First-principles data

- amorphous Si3N4 with 4.3 NH2 and 4.3 NH per nm², reaction N-H* + RuCp2 → N-Ru(C5H5)* + CpH (RuCp2 = bis(cyclopentadienyl)ruthenium) at a full inhibitor layer of butanal (bound by butanal → C4H8O*; 0.9 per nm²), 1.16 nm² cell: r2SCAN+rVV10 (remark: not checked against measurements; its edge-sharing tetrahedra may be unusually reactive; one patch of a glass that a learned potential made; the slab has a lower form) ΔE‡ relative to the separated reactants 1.65 eV, reaction barrier from the adsorbed state 2.57 eV, shift of the transition-state energy by the inhibitor, inhibited less uninhibited surface, each at its best site -0.11 eV, energy change of reaction from isolated reactants to adsorbed products 0.91 eV, ΔE, separated reactants → separated products 2.16 eV
- AlBrCl2* → AlCl2* + Br* on Al/Sc-terminated Al3Sc(111): optB88-vdW//rev-vdW-DF2 (remark: the same calculation in rev-vdW-DF2 missed its lab check) intrinsic activation energy of the surface step, from the adsorbed reactant 0.10 eV, transition-state energy relative to the gas-phase reactant -1.89 eV
- rupture of the Si–N linkage of Si(NH2)2F–NHSiH3 (a molecular model of silicon nitride) on reaction with the F⁻ ion in water, plus 2 explicit H2O, etchant conc. 1 M, proceeding associatively: ωB97M-V/SMD//B3LYP-D4 (remark: this method missed its lab check) electronic energy of the reactant complex relative to the isolated reactants -42.0 kJ/mol, Eel(TS1) − Eel(separated reactants) for Si–O bond formation with H transfer 2.0 kJ/mol, relative electronic energy of the first intermediate (adduct, separated reactants = 0) -24.2 kJ/mol, electronic energy ΔE of the second TS (transfer of 2 H) measured from the separated reactants -7.9 kJ/mol, electronic energy ΔE of intermediate 2 (adduct) referenced to the free reactants -93.7 kJ/mol, relative electronic energy of TS3 (Si–F bond forming, separated reactants = 0) -20.2 kJ/mol
- electron-induced fragmentation of a free Nb(NH2) molecule into a singly charged niobium cation, neutral NH2 and 2 outgoing electrons: PBE0-D3(BJ)//ωB97X-D3(BJ) (remark: not checked against measurements; an atom's spin-orbit lowering may be too small) thermochemical reaction threshold ΔE(0 K) 10.67 eV
- 4H-SiC, Ni_Si, 4H polytype, charge -1, spin 3/2, on the hexagonal site of Si, about C3v symmetry, nucleus: Ni with 4 C at 1.97 to 1.99 Å, part of the defect and with the most spin: DD-PBE0 on HSE06 geometries (remark: transition-metal guests' couplings missed their lab check; much of the isotropic part may be the PAW potential's error; the orbital term is left out, and may be large) Fermi contact term for ⁶¹Ni 32.6 MHz
- Ge(100)-2×1 with the dangling bond of every dimer atom saturated by one H, etch step (*Ge)2(*GeH)GeF + HF(g) → (*Ge)(*GeH)GeF2 + *GeH (HF breaking the Ge-Ge back bond), 1.28 nm² surface cell: HSE06-D3(BJ)//r2SCAN+rVV10 (remark: r2SCAN+rVV10 missed its lab check on barriers) activation energy Ea with respect to the adsorbed reactant state 1.87 eV, saddle-point energy relative to the separated-reactant asymptote 1.38 eV, reverse barrier height 1.18 eV
- a-SiO2 slab with a trimethylsilyloxy surface density of 2.1/nm² and a surface OH density of 2.1/nm², etch step (*O)3Si(OH) + HF(g) → (*O)2SiF(OH) + *OH (HF breaking the Si-O back bond), Si site with initial Si-O bond lengths of 1.60, 1.61, 1.62 and 1.65 Å, cleavage of the 1.60 Å bond, 1.45 nm² surface cell: RPBE//r2SCAN+rVV10 (remark: r2SCAN+rVV10 missed its lab check on barriers; one patch of a glass that a learned potential made; one site of one small amorphous model) activation energy Ea with respect to the adsorbed reactant state 1.58 eV, saddle-point energy relative to the separated-reactant asymptote 1.40 eV, reverse barrier height 0.39 eV
- hydrogenated amorphous silicon nitride (SiN:H) with 20% H (modelled as Si44N62H26), reaction Si-H + HF → Si-F + H2 of one molecule with one Si-H bond, mean over 3 typical bonds: r2SCAN on r2SCAN+rVV10 geometries (remark: the same calculation in r2SCAN+rVV10 missed its lab check on reaction energies; the glass is a bond-switching model) E(reacted glass) + E(gas-phase by-product) − E(pristine glass) − E(gas-phase reactant) -1.45 eV
- rutile (TiO2), F_O, charge 0, spin 1/2, about Cs symmetry, nucleus: F with 3 Ti at 2.08 to 2.14 Å, part of the defect, 2.08 Å from the atom with the most spin: DD-PBE0 on HSE06 geometries a_iso(¹⁹F) -4.02 MHz, ¹⁹F axial hyperfine parameter (A∥ − a_iso)/2 12.9 MHz, net unpaired spin inside the atomic Voronoi polyhedron 0.015 electrons
- gas-phase dissociation SiMe2(NC4H8)⁻ → SiMe(NC4H8) + CH3⁻, ligand: pyrrolidino: ωB97M-V//ωB97X-D3(BJ) (remark: not checked against measurements) energy of dissociation at 0 K 2.81 eV
- wurtzite GaN co-doped with Ca (8.33% of cation sites) and Zr (8.33% of cation sites), (0001) epitaxial film, -2% biaxial strain, alloy modeled by one Ga40Ca4Zr4N48 SQS: LDA (remark: the same calculation in r2SCAN+rVV10 missed its lab check) high-frequency dielectric constant perpendicular to the c axis 6.01, ε∞,∥ 6.31
- the (301)[010] symmetric tilt grain boundary in C11b WSi2: r²SCAN minimum Si-Si distance 2.22 Å, minimum Si-W distance 2.40 Å, minimum W-W distance 3.01 Å
- H-transfer step from adsorbed CH3C(C)CH3 to the Rh(111) surface, CH3C(C)CH3* → CH3C(C)CH2* + H*: optB88-vdW//rev-vdW-DF2 (remark: the same calculation in rev-vdW-DF2 missed its lab check) intrinsic activation energy of the surface step, from the adsorbed reactant 0.80 eV
- InP (F-43m) at a substitutional Te doping level of 7.3×10²⁰ cm⁻³ (P-site dopant fraction x = 3.7%), periodically arranged neutral impurities, cell dimensions from r2SCAN+rVV10 for the undoped crystal, no spin-orbit interaction: r²SCAN (remark: not checked against measurements; the sampled k-points may miss some valleys) EF relative to the CB edge (undoped host, equal number of excess electrons, jellium countercharge) 0.945 eV
- O-transfer step from adsorbed COOH to the Mo(110) surface, COOH* → COH* + O*: rev-vdW-DF2 (remark: this method missed its lab check) intrinsic activation energy of the surface step, from the adsorbed reactant 0.31 eV
- free-standing (101) slab of polar orthorhombic (Pca21) HfO2 with 8 cation layers, biaxially strained by -1.5%, positive and negative faces capped with OH⁻ and H⁺ respectively, 1 of each per 35 Å² cell, polar axis [001]: r2SCAN+rVV10 (remark: not checked against measurements) bond length averaged over cation layer 7 counting inward from the face toward which the polarization points 2.111 Å, bond length averaged over cation layer 8 counting inward from the face toward which the polarization points 2.060 Å
- α-Ga2O3 [R-3c], Nb on Ga's site: DD-RSH-CAM (remark: a further charge may be stable) maximum stable charge state 2 e, minimum stable charge state 0.00 e
- Si(100)-(2×1), with one H on each dimer atom, reaction Si-H* + Si(nPr)(OMe)3 → Si-OMe* + SiH(nPr)(OMe)2 (Si(nPr)(OMe)3 = trimethoxy(propyl)silane), 1.18 nm² cell, gas at 10 Pa: transition-state theory on ωB97M-V//r2SCAN+rVV10 (remark: r2SCAN+rVV10 missed its lab check on sticking probabilities) lg(r_net / s⁻¹) per site, competing pathways excluded, T = 150 °C -14.2, lg(r_net / s⁻¹) per site, competing pathways excluded, T = 250 °C -12.3, lg(r_net / s⁻¹) per site, competing pathways excluded, T = 350 °C -11.0, lg(r_net / s⁻¹) per site, competing pathways excluded, T = 450 °C -10.1
- dissociative electron capture by SnH3(NCO) in the gas phase giving SnH3 + NCO⁻: r2SCAN-D4//ωB97X-D3(BJ) (remark: not checked against measurements) thermochemical reaction threshold ΔE(0 K) 0.37 eV
- In_5 on clean MgO(100), most stable configuration found, no reaction with the surface: r2SCAN+rVV10 (remark: this method missed its lab check) energy per atom to break the cluster up completely into isolated adatoms on the surface 1.04 eV, energy to remove one atom from the cluster as an isolated adatom 0.86 eV, Eb = (E_slab + n E_atom − E_cluster/slab)/n 1.93 eV, energy required to break up into separate 3- and 2-atom clusters on the surface 1.61 eV
- rutile-phase TiO2 containing 2 Nd in place of Ti and 1 vacant O site per 12 formula units, most favorable arrangement found, P1 symmetry, no external stress: DD-PBE0 on r2SCAN+rVV10 geometries (remark: not checked against measurements; the rutile cell is partly reconstructed; the rutile cell can't hold a distortion that may lower it; 4f levels left out) calculated bandgap 3.82 eV
- BaPdAs [No. 187], DFT-r2SCAN optimised crystal structure: LAK + Boltzmann transport with a constant relaxation time (remark: the same calculation in r2SCAN missed its lab check on Hall coefficients for a constant mean free path; without dispersion, so weakly bound layers or chains may lie too far apart; so anisotropic that a polycrystal's value can lie far from the mean) ordinary Hall coefficient R0 at 295 K in a weak field parallel to a (negative for electron-like carriers) 3.69 ×10⁻¹⁰ m³/C, 295 K low-field ordinary Hall coefficient (B along c, electrons negative, holes positive) 5.04 ×10⁻¹⁰ m³/C, low-field ordinary Hall constant at 295 K, averaged over field directions (positive if hole-like) 4.14 ×10⁻¹⁰ m³/C
- ferroelectric LiNbO3 [R3c], interstitial W: r²SCAN (remark: the spin is unsure; a lower state may be missing) no. of unpaired e⁻ (charge 0) 0.0
- V_O in amorphous In-Ga-Zn-O (In:Ga:Zn = 1:2:1 at. ratio), averaged across sites: HISS + transition-state theory with r2SCAN prefactors (remark: a learned potential made the glass; not checked against measurements; in r2SCAN it would probably ionise first at most sites; a larger cell would probably lower r2SCAN's barrier at some sites) log10 rate constant (s⁻¹) at 100 °C for the lowest-barrier vacancy migration step, q = 0 -14.3, log10 rate constant (s⁻¹) at 250 °C for the lowest-barrier vacancy migration step, q = 0 -6.2, log10 rate constant (s⁻¹) at 400 °C for the lowest-barrier vacancy migration step, q = 0 -1.7